When KLiP2O6 (P21/c) is calculated with r2SCAN+rVV10, the frequency of the lowest Γ-point optical mode is 18 cm⁻¹ and the highest phonon frequency at Γ with the non-analytical term correction is 1337 cm⁻¹. When scandium oxide fluoride (ScOF) (Pmmn) is calculated with r2SCAN+D4, the frequency of the lowest Γ-point optical mode is -69 cm⁻¹ and the highest phonon frequency at Γ with the non-analytical term correction is 768 cm⁻¹. When LiCl3·2H2O (P2/m) is calculated with r2SCAN+rVV10, the frequency of the lowest Γ-point optical mode is -75 cm⁻¹ and the highest phonon frequency at Γ with the non-analytical term correction is 3728 cm⁻¹. We ran r2SCAN+rVV10 on LiSrAs (P6₃/mmc) and found that its frequency of the lowest Γ-point optical mode is 93 cm⁻¹ and its highest phonon frequency at Γ with the non-analytical term correction is 413 cm⁻¹. When K₂AgSb (Cmcm) is calculated with r2SCAN+rVV10, the frequency of the lowest Γ-point optical mode is 57 cm⁻¹ and the highest phonon frequency at Γ with the non-analytical term correction is 202 cm⁻¹. We ran r2SCAN+rVV10 on Na₂WSe₄ (Pnma) and found that its frequency of the lowest Γ-point optical mode is 8 cm⁻¹ and its highest phonon frequency at Γ with the non-analytical term correction is 326 cm⁻¹. We ran r2SCAN+rVV10 on CsIO₂F₂ (Pca2₁) and found that its frequency of the lowest Γ-point optical mode is 28 cm⁻¹, its highest phonon frequency at Γ with the non-analytical term correction is 850 cm⁻¹ and its average frequency ω_avg of the polar lattice vibrations is 83 cm⁻¹. When CaCd2Sb2 (P-3m1) is calculated with r2SCAN+rVV10, the frequency of the lowest Γ-point optical mode is 49 cm⁻¹ and the highest phonon frequency at Γ with the non-analytical term correction is 194 cm⁻¹. When Mg₂In (Pnma) is calculated with r²SCAN, the frequency of the lowest Γ-point optical mode is 41 cm⁻¹ and the maximum zone-center phonon frequency without the nonanalytic correction is 243 cm⁻¹. We ran r2SCAN+rVV10 on KI₃Cl₂ (P2₁/m) and found that its frequency of the lowest Γ-point optical mode is 15 cm⁻¹ and its highest phonon frequency at Γ with the non-analytical term correction is 263 cm⁻¹. When Li₂IrN (P6/mmm) is calculated with r²SCAN, the frequency of the lowest Γ-point optical mode is -232 cm⁻¹ and the maximum zone-center phonon frequency without the nonanalytic correction is 956 cm⁻¹. When KAgTe (P4/nmm) is calculated with r2SCAN+rVV10, the frequency of the lowest Γ-point optical mode is 22 cm⁻¹ and the highest phonon frequency at Γ with the non-analytical term correction is 150 cm⁻¹.